[r2SCAN + T-matrix and Boltzmann transport] 4H-SiC, substitutional Mo impurity at the Si site, 4H polytype, quasi-cubic (k) Si site, charge +1, 1 unpaired electron, no free-carrier scattering, 1e20 defects/cm³, averaged over directions (remark: this method missed its lab check on dopants that give free carriers; the defect's scattering is probably a little low; leaves out scattering by the defect's spin or reorientation; rough, as its electronic state depends on the k-points): lattice thermal conductivity (T = 300 K, boundary mean free path Λb = 20 nm) = 24.4 W/m·K, lattice thermal conductivity (T = 300 K, boundary mean free path Λb = 100 nm) = 49.1 W/m·K, lattice thermal conductivity (T = 300 K, boundary mean free path Λb = 1000 nm) = 78.2 W/m·K